Calculated properties

Formula	Symmetry	System	Method	Remark	Result	experimental value
strontium zinc oxide	P4/mmm	-	optB88-vdW	without LO-TO splitting	highest phonon wavenumber at q = 0 (without LO–TO splitting) 490 cm-1	-
Au3TaTe4	P-42m	-	MACE-MPA-0 (machine-learned potential)	doubtful: it relaxed to a cell whose proportions differ from the given one's by over 8%	volume 31.2 Å3/atom	-
V5MnOs4	P4/mmm	-	AM05	doubtful: it includes the strain energy of another functional's geometry	formation energy per atom -0.25 eV/atom	-
BaSrFe2O6	P4/mmm	+6.75% [001]/[100] shear strain	DFT-PBEsol	-	N(E) within ~0.2 eV of EF 0.222 states/eV per atom; largest local spin magnetic moment μ_spin 2.874 μB; E_strain 18.24 meV per atom; shear stress τ 7.559 GPa	-
C16H4F6N2S2	P-1	-	HSE06+D3	-	calculated min. direct gap 3.166 eV	-
C6H4BrNO3	P2_1/c	-	HSE06+D3	-	shortest bond length from C to its first coordination sphere 1.076 angstrom; largest C–ligand distance in the first coordination shell 1.408 angstrom	-
In2Ga2AsSb3	R-3m	-0.75% uniaxial strain along [0001]	r2SCAN-L	doubtful	N(E) within ~0.2 eV of EF 0.600 states/eV per atom	-
C40 CrSi2	P6222	+2% uniaxial strain along [11-20], other dimensions held	DFT (r2SCAN)	-	calculated min. direct gap 0.736 eV	unstrained CrSi2 (P6222): smallest direct gap 0.67 eV (optical absorption)